Computed values

According to DFT (r2SCAN), Na2HgI4 (I-4, tetragonal) (-1% (001) biaxial strain) has a lattice constant a of 6.731 Å, a lattice constant c of 13.54 Å, a density of 4.084 g/cm³, a mean distance to the nearest neighbour of 2.905 Å, a shortest distance from Na to its first shell of neighbours of 3.062 Å and a longest distance from Na to its first shell of neighbours of 3.072 Å.